Calculated properties

At the transition-state theory on rev-vdW-DF2//r²SCAN+rVV10 level, the reaction HfCp2Cl2 → Hf(C5H5)2Cl* + Cl* (HfCp2Cl2 = dichlorobis(cyclopentadienyl)hafnium) at a full inhibitor layer of acetic acid (bound by AcOH → C2H3O2* + ½ H2; 7.6 per nm²), less one molecule per cell, on bare (0001) face of ruthenium (1.57 nm² cell, gas at 10 Pa) (remark: not checked against measurements; a product has no bond to the surface, and might desorb; an unconfirmed saddle; with estimated vibrations) shows a log10 of the backward rate constant (s⁻¹) at 250 °C of -1.9.

According to transition-state theory on optB88-vdW//r²SCAN+rVV10, the reaction HfCp(NMe2)3 → C11H22HfN3* + H* (by C-H scission; HfCp(NMe2)3 = (cyclopentadienyl)tris(dimethylamido)hafnium) at a full inhibitor layer of acetic acid (bound by AcOH → C2H3O2* + ½ H2; 6.7 per nm²) on bare (111) face of copper (1.48 nm² cell, gas at 10 Pa) (remark: not checked against measurements; a product has no bond to the surface, and might desorb; the inhibitors move aside, over an unknown barrier; with estimated vibrations) has a log10 of the backward rate constant (s⁻¹) at 250 °C of 3.5.

At the transition-state theory on rev-vdW-DF2//r²SCAN+rVV10 level, the reaction HfCl4 → HfCl3* + Cl* at a full inhibitor layer of butanoic acid (bound by nPrCOOH → C4H7O* + O* + ½ H2; 4.0 per nm²), less one molecule per cell, on bare (110) face of tungsten (1.48 nm² cell, gas at 10 Pa) (remark: not checked against measurements; from a constrained structure, not a true saddle; the inhibitors move aside, over an unknown barrier; with estimated vibrations) shows a log10 of the backward rate constant (s⁻¹) at 250 °C of 12.5 and a log10 of the site-normalised forward rate (s⁻¹) at 250 °C, reverse step neglected of 4.1.

According to transition-state theory on r²SCAN+rVV10, the reaction N-H* + PCl3 → N-PCl2* + HCl on amorphous Si₂N₂O surface model with NH₂, OH and NH groups at respective areal densities of 1.7, 3.4 and 3.4 nm⁻² (1.18 nm² cell, gas at 10 Pa) (remark: this method missed its lab check on sticking probabilities; its edge-sharing tetrahedra may be unusually reactive; one patch of a glass that a learned potential made; the adsorbed by-product has given its proton to another atom; the saddle covers only part of the step; the slab has a lower form) has a log10 of the backward rate constant (s⁻¹) at 250 °C of -0.4.

At the transition-state theory on rev-vdW-DF2//r²SCAN+rVV10 level, the reaction Mo(MeCp)(CO)2(NO) → O* + C8H7MoNO2* (Mo(MeCp)(CO)2(NO) = dicarbonyl(methylcyclopentadienyl)(nitrosyl)molybdenum) at a full inhibitor layer of bis(dimethylamino)dimethylsilane (bound by SiMe2(NMe2)2 → SiC6H17N2* + ½ H2; 2.0 per nm²) on bare (110) face of molybdenum (1.54 nm² cell, gas at 10 Pa) (remark: not checked against measurements; a spectator ligand has slipped on or left its metal; from a constrained structure, not a true saddle; the inhibitors move aside, over an unknown barrier; the top may be a constrained point on the way into the layer; with estimated vibrations) shows a log10 of the backward rate constant (s⁻¹) at 250 °C of -9.4.

According to transition-state theory on optB88-vdW//r²SCAN+rVV10, the reaction O-H* + SiMe3(NEt2) → O-SiMe3* + HNEt2 (SiMe3(NEt2) = (diethylamino)trimethylsilane) on amorphous SiO2 with 4.1 OH per nm² (1.45 nm² cell, gas at 10 Pa) (remark: r2SCAN+rVV10 missed its lab check on sticking probabilities; one patch of a glass that a learned potential made; the reference surface relaxed to a lower form; the slab has a lower form) has a log10 of the backward rate constant (s⁻¹) at 250 °C of 1.4 and a log10 of the reaction probability at 250 °C of -0.4.

At the transition-state theory on r²SCAN+rVV10 level, the reaction [C4H9O3P]H* + Mo(NtBu)2(NMe2)2 → [C4H9O3P]Mo(NtBu)2(NMe2)* + HNMe2 (Mo(NtBu)2(NMe2)2 = bis(tert-butylimido)bis(dimethylamido)molybdenum) at a full inhibitor layer of butylphosphonic acid (bound by BuPO3H2 + OH* → PC4H10O3* + H2O; 5.4 per nm²) on a-Al₂O₃ (7.2 OH/nm²) (1.11 nm² cell, gas at 10 Pa) (remark: not checked against measurements; a chelated product may be lower; one patch of a glass that a learned potential made; the reference layer relaxed to a lower form; the slab has a lower form; with estimated vibrations) shows a log10 of the backward rate constant (s⁻¹) at 250 °C of 9.8, an E_a,des of the gaseous product at 250 °C (Arrhenius) of 0.20 eV, a log10 of the prefactor of desorption of the gaseous product in s⁻¹ at 250 °C of 13.6 and a 250 °C desorption rate constant of the gaseous product, as log10(k/s⁻¹) of 11.7.

At the transition-state theory on rev-vdW-DF2//r²SCAN+rVV10 level, the reaction Si-H* + Mo(PhEt)2 → Si-Mo(PhEt)(PhEt·H)* (Mo(PhEt)2 = bis(ethylbenzene)molybdenum) on Si(100)-(2×1) with H-Si-Si-H surface dimers (one H per dimer atom) (1.18 nm² cell, gas at 10 Pa) (remark: this method missed its lab check on sticking probabilities; a lower path may exist; crowded by its periodic images; the saddle may be that of another motion) shows a log10 of the backward rate constant (s⁻¹) at 250 °C of 8.5.